First-principles data

formula; symmetry; system; method; net magnetization [μB/atom]
Mn2NiAuSb2; R3m; +1% biaxial strain in the (0001) plane; vdW-DF-cx; 1.50